| compound | space group | functional | result |
|---|---|---|---|
| Bi1 S2 Sc1 | No. 1 | r2SCAN+rVV10 | compression modulus 46 GPa |
| PtSnO4 | I41md | r2SCAN with spin–orbit coupling | spin splitting of the valence band 190 meV; conduction-band spin splitting 4 meV |
| Ag1 In5 Ti4 | No. 123 | r²SCAN | Ti 3d orbital occupancy per atom 2.9; occupied Ti 3d band center relative to the Fermi level -1.22 eV; Ag 4d orbital occupancy per atom 9.8; occupied Ag 4d band center relative to the Fermi level -5.47 eV; In 5s orbital occupancy per atom 1.1; occupied In 5s band center relative to the Fermi level -6.30 eV |
| Pd1 Pr1 Zn1 | No. 189 | r²SCAN | formation energy per atom -0.69 eV atom⁻¹ |